First-principles data

Formula; Space group; Case; Theory; Result
ScTeCl; -; 2D slab, biaxial in-plane strain ε = +3%; r2SCAN meta-GGA; "elastic strain energy 11.64 meV/atom; average in-plane stress (tensile positive) 1.403 N/m"
Zn₂InAl₃O₈; Cm; +1% strain applied along the [100] axis; DFT (PBE); "elastic strain energy 0.743 meV/atom; longitudinal stress in uniaxial tension (+) or compression (−) 2.406 GPa"